A complex of a fluorine interstitial and a carbon substitutional (F_i–C_Si) in silicon (charge -1, Cs but nearly C2v symmetry, atom: the defect's F, with 2 Si as neighbours) was studied in r2SCAN, where its Si-F-Si angle equals 109 °.